First-principles data

Sc7AlN8 (C2/m) by SevenNet-0 (machine-learned potential) => volume 11.1 Å³/atom
Sb2OSe2 (P4/nmm) by PBE+D3(BJ) => volume 21.8 Å³/atom
SnSSe, ultrathin sheet, uniaxial ΔL/L0 = +0.75% along the in-plane direction orthogonal to a shortest lattice vector by rev-vdW-DF2 => hole mass (harmonic mean over directions) 0.382 m_e, energy relative to the unstrained cell 0.433 meV/atom, uniaxial stress, positive in tension 0.442 N/m
AuPd2Ag (Cmmm) by LDA => volume 15.4 Å³/atom
Sn2La (Cmmm) by PBEsol => theoretical band gap 0.00 eV
CuLiIBr (R3m) by PBE (remark: without LO-TO splitting) => highest zone-center phonon 332 cm-1
Co2MoB4 (Immm), (010) biaxial strain, ε = +1.5% by PBEsol => longest distance from B to its first shell of neighbours 2.046 Å, strain normal to the (010) plane -1.079 %
W3MoTe8 (P-6m2) by r2SCAN+rVV10 => bulk modulus 40 GPa
Zn3GeO4 (R3m), +1% biaxial strain in the (0001) plane by rev-vdW-DF2 => lattice constant a 3.403 Å, lattice constant c 30.44 Å, density 5.431 g/cm³, mean distance to the nearest neighbour 1.996 Å, shortest distance from O to its first shell of neighbours 1.973 Å, longest distance from O to its first shell of neighbours 2.051 Å
ordered W0.25Mo0.75Se2 (P-6m2), +3% shear, axes [0001] and [11-20] by r2SCAN+D3(BJ) => lowest optical phonon at the zone centre (negative if imaginary) 13.43 cm⁻¹, mean electronic relative permittivity 12.71, long-wavelength refractive index (mean over directions) 3.565
L12 Rh3Hf by r2SCAN (remark: doubtful: it includes the strain energy of another functional's geometry) => formation energy -0.78 eV/atom
Hf3Ti2NbN6 (Amm2), +1.5% uniaxial strain along [100] by PET-MAD-S 1.6 (machine-learned potential) => energy relative to the unstrained cell 3.617 meV/atom, uniaxial stress, positive in tension 6.942 GPa
ordered BaZr0.5Hf0.5O3 (P4/mmm) by PBE => formation energy -3.34 eV/atom
Al4La (I4/mmm) by PBEsol => volume 20.8 Å³/atom
Pb3ZrTi2O9 (Pmm2), -0.8% biaxial strain in the (001) plane by PET-OMat-S (machine-learned potential) => energy relative to the unstrained cell 0.513 meV/atom, mean in-plane stress, positive in tension -0.721 GPa
Ba2STe (R-3m), +1.5% biaxial strain in the (0001) plane, other dimensions held by PBEsol+D3 => energy relative to the unstrained cell 4.024 meV/atom, mean in-plane stress, positive in tension 1.238 GPa
Al3P2As (P3m1), +4.5% shear, axes [1-100] and [11-20] by GW (G0W0@LDA) => theoretical smallest direct gap 2.750 eV
Al2Ni9V (P4/mmm) by PBE => formation energy -0.40 eV/atom
In (Im-3m) by r2SCAN => density of states within about 0.2 eV of the Fermi level 0.455 states/eV per atom, mean Fermi velocity 15.50 10⁵ m/s
Al3Ga3AsP5 (P1), under 2 GPa pressure by PBE+D3+SOC => hole mass (harmonic mean over directions) 0.270 m_e
Al2GaAs3 (I-4m2), same cell size and shape as GaAl2P3 by PBEsol => elastic constant C33 148.0 GPa, elastic constant C44 53.92 GPa
TiMg2GeO6 (R3), (0001) biaxial strain, ε = +2.4% by PBEsol => lattice constant a 5.137 Å, lattice constant c 13.55 Å, density 4.264 g/cm³, mean distance to the nearest neighbour 1.926 Å, shortest distance from Ge to its first shell of neighbours 1.875 Å, longest distance from Ge to its first shell of neighbours 2.008 Å
LaBiO3 (R3c) by PBEsol => formation energy -2.38 eV/atom
AlCuNi (I4mm), (100) biaxial strain, ε = -2% by LDA (VWN) => density of states within about 0.2 eV of the Fermi level 0.448 states/eV per atom, mean Fermi velocity 6.645 10⁵ m/s